- Si vacancy near the Si3N4/Si(111) interface, 0.7 Å into the Si from interface 1, at a site bonded to 1 N + 3 Si: HSE (remark: one site in one model; a nearby site is lower; a lower state of another sort isn't counted; this method missed its lab check) vertical charge transition level above the Si VBM (charge 0 → -1) 0.98 eV, Franck-Condon shift in the final state of the 0 → -1 charge transition 0.19 eV, vertical charge transition level above the Si VBM (charge -1 → 0) 0.61 eV, Franck-Condon shift in the final state of the -1 → 0 charge transition 0.18 eV, ΔQ between the relaxed geometries of charge states 0 and -1 1.4 amu^½ Å